Compound & Space group & System & Theory & Remark & Result \\
\hline
α-cristobalite SiO₂ (101) with a trimethylsiloxy grafting density of 2.4 nm⁻² and a surface OH density of 2.4 nm⁻² & - & C atom (in C2HF3O2; bonded to 3 F and C) of reacted CF3COOH (turned into C3H4F3O2 (with CH3 from the slab, on Si)), coverage 0.61 per nm² & HSE06 ΔSCF on r²SCAN+rVV10 geometries & its lab check passed, but had no case like this; one of several forms of this termination; other products may be lower & EB(C 1s) (adsorbate-free surface E_vac = 0, calibrated to one experimental line) 297.34 eV \\
aqueous equilibrium [AsCl3] + Cl⁻ ⇌ [AsCl4]⁻ & - & - & DLPNO-CCSD(T)/CBS//B3LYP-D4 plus ωB97M-V/SMD solvation with no outer waters & the same calculation in ωB97M-V/SMD missed its lab check; the method's mean absolute error on like measurements is 9.5 log units & log stability constant (log₁₀ K) at 25 °C 2.0 \\
bare monoclinic ZrO₂(1̄11) substrate & - & ordered monolayer of the amine C18H39N (R-NH2 → RNH2*, R = octadecyl), 2.25 molecules per nm², 1 per cell & optB88-vdW on rev-vdW-DF2 geometries & this kind of calculation missed its lab check; such changes were mostly too negative & Φ_coated − Φ_uncoated (step in E_vac at zero band bending) -1.38 eV \\
Ge–Si oxidation reaction between HO₂⁻ and the Ge(OH)₃–SiH₃ molecular cluster model of SiGe in aqueous solution & - & 3 further explicit waters, etchant at 1 mol/L, multistep oxidation & r²SCAN-D4/SMD//B3LYP-D4 & this method missed its lab check & ΔG of the reactant complex vs. separated reactants (25 °C) -8.3 kJ mol⁻¹; Gibbs free energy change at 25 °C from the separated reactants to transition state 1 (Si-O bond-forming step) 9.2 kJ mol⁻¹; G_rel of the first intermediate (uncleaved bond) at 25 °C, referenced to the free reactants -6.7 kJ mol⁻¹; Gibbs free energy of TS2 (Ge–Si bond cleavage) relative to the separated reactants at 25 °C 0.4 kJ mol⁻¹; G_rel of Int2 (bond cleaved without replacement, T = 25 °C, isolated reactants as zero) -50.1 kJ mol⁻¹; G_rel of TS3 (Si–O formation + H transfer, 25 °C, zero at isolated reactants) -21.4 kJ mol⁻¹ \\
wurtzite-phase AlN (0001) layer between two grounded O-terminated RuO₂ (101) contacts & - & 8 cation planes thick, rutile RuO2 strained to fit the film, single domain & r²SCAN+rVV10 & this method missed its lab check; an electrode reconstructed; an interface reacted; includes any change in the interface's bonding & Φn(P away from electrode) − Φn(P toward electrode) 1.39 eV; thick-film-scaled change in the interfacial barrier EC − EF on ferroelectric switching (P away from minus toward the electrode) 1.47 eV; screening length λ_eff 0.048 Å \\
electron-impact dissociative attachment of SiS₂ gas forming SiS and S⁻ & - & - & PBE0-D3(BJ)//ωB97X-D3(BJ) & not checked against measurements & thermochemical threshold Eth(0 K) 1.49 eV \\
CHCHCH on Co(0001) & - & - & RPBE//rev-vdW-DF2 & the same calculation in rev-vdW-DF2 missed its lab check & formation energy referenced to gas-phase CH₄ and H₂ 4.21 eV \\
zircon-type hafnium orthosilicate & - & Al replacing Si (Al_Si), charge +1, spin 1, about C2 symmetry, nucleus: O with 1 Al at 1.79 Å and 2 Hf at 2.19 to 2.36 Å, with the most spin, mean of 2 alike & r²SCAN on HSE06 geometries & a lower, rearranged state exists & quadrupolar coupling constant χ of oxygen-17 -11.1 MHz; Voronoi atomic spin population ρ 0.689 electrons \\
reaction cymene* → cyclo[C(CH(CH2)(CH3))CHCHC(CH3)CHCH]* + H* on Ru(10-15) & - & cymene: p-cymene & harmonic transition-state theory on RPBE//rev-vdW-DF2 & - & log10 k_fwd (s⁻¹) at 200 °C 9.1; log10 k_fwd (s⁻¹) at 300 °C 9.8; log10 k_fwd (s⁻¹) at 400 °C 10.3; log10 kb (s⁻¹ per site, unit coverages) at 300 °C 4.9; log10 of the fraction of gas-phase collisions with the surface that lead to reaction at 300 °C -4.1 \\
cobalt disilicide & Fm3̄m & freestanding 0.75 nm (110) film, 4 atomic layers, with 5 Cl atoms/nm² adsorbed in an ordered layer on the top face, 300 K, current along [1-10] & PBEsol on rescaled r²SCAN geometries & not checked against measurements & ballistic-limit G/W (chemical potential shift Δμ = -0.2 eV) 4.93 G₀/nm; ballistic-limit G/W (chemical potential shift Δμ = -0.1 eV) 5.29 G₀/nm; ballistic-limit G/W (chemical potential shift Δμ = +0.1 eV) 4.94 G₀/nm; ballistic-limit G/W (chemical potential shift Δμ = +0.2 eV) 4.81 G₀/nm \\
amorphous indium gallium zinc oxide with an atomic ratio of In:Ga:Zn = 3:1:2 & - & O atom (bonded to 1 In, 1 Ga and 1 Zn; 2.42 Å from the defect) at interstitial H (charge -1; as a hydroxyl; nearest metals In at 2.4 Å, In at 2.5 Å, Ga at 2.6 Å, Zn at 2.7 Å and Zn at 2.8 Å) & HSE06 on r²SCAN geometries & such values missed their lab check; a learned potential made the glass; metals trap two of the electrons, and in HSE06 such forms are almost never as stable as charge +1 & nuclear quadrupole coupling constant C_Q of ¹⁷O 5.36 MHz \\
gas-phase dissociative electron attachment e⁻ + tBuCHO → CH3C(CH2)(CH3)CHO + H⁻ & - & parent molecule: 2,2-dimethylpropanal & B2GP-PLYP-D3(BJ)//ωB97X-D3(BJ) & not checked against measurements & thermochemical threshold Eth(0 K) 3.72 eV \\
NiRhP & P4/nmm & r2SCAN structure & GGA-PBEsol & - & ballistic-limit conductance per cross-sectional area, current crossing the (001) plane 0.228 ×10¹⁵ S/m²; ballistic-limit conductance per cross-sectional area, current crossing the (100) plane 0.269 ×10¹⁵ S/m²; ballistic-limit conductance per cross-sectional area, current crossing the (110) plane 0.254 ×10¹⁵ S/m²; ballistic-limit conductance per cross-sectional area, current crossing the (101) plane 0.252 ×10¹⁵ S/m²; ballistic-limit conductance per cross-sectional area, current crossing the (111) plane 0.251 ×10¹⁵ S/m² \\
tetragonal polymorph of HfO₂ (P42/nmc) & - & clamped to the polar phase's (011) plane at +2% biaxial strain, in its own lowest orientation & GGA-PBEsol & not checked against measurements; the tetragonal cell is distorted, and is tetragonal only on average & calculated band gap Eg 4.19 eV \\
gas-phase reaction Co(acac)(C2H4)2 → Co(acac)(C2H4) + C2H4 & - & acac: acetylacetonato & PBE0-D3(BJ) & a ground state's spin is unsure & shortest Co-C separation between the reactant's central atom and its leaving ligand 2.059 Å; d_max(Co-C) to the leaving ligand in the reactant 2.153 Å; summed Wiberg-Mayer bond order to the departing ligand 0.71; net Bader charge on the leaving group in the reactant -0.13 e; ΔE_elec for dissociation into unrelaxed fragments 126 kJ mol⁻¹ \\
NH₂/NH-terminated amorphous Si₃N₄ (4.3 NH₂/nm², 4.3 NH/nm²) & - & H2O adsorbed on a full inhibitor layer of benzenethiol (bound by PhSH + NH2* → C6H5S* + NH3; 3.4 per nm²), 1.16 nm² cell & r²SCAN+rVV10 & this method missed its lab check on layers' densities and losses; one patch of a glass that a learned potential made; the slab has a lower form & adsorption energy for molecular (undissociated) adsorption, negative if favorable -0.35 eV \\